Q: What does PET-OMat-S (machine-learned potential) give for ordered AlP₀.₅As₀.₂₅Sb₀.₂₅ in Pmm2, no. 25 (at a pressure of 6 GPa)?
A: The atomic volume is 21.9 Å3/atom.